Simulation summary

Formula, Case, Functional, Remark, Vacuum level step across the film (positive-polarization side minus negative-polarization side) [eV]
a free-standing (111) film of 5 cation layers cut from polar orthorhombic (Pca21) HfO2, "polar axis c, with 2 × (OH⁻ added on the positive face and H⁺ added on the negative face) per 45 Å² cell", r²SCAN on r²SCAN+rVV10 geometries, not checked against measurements; sensitive to the arrangement of H, 0.07